First-principles data

Formula; Theory; Remark; r(Ti···N) of the scissile bond in the transition structure [Å]; Imaginary frequency of the transition state (magnitude, rigid slab) [1/cm]; net Bader charge of the adsorbate at the transition state [e]; ΔZPE‡ (forward) [eV]
reaction Ti(CH3)(NH2)Cp2* → Ti(CH3)Cp2* + NH2* on N/Ti-terminated TiN(100); rev-vdW-DF2; the barrier may be too low, as DFT didn't follow the whole path; 4.21; 78; -0.66; -0.10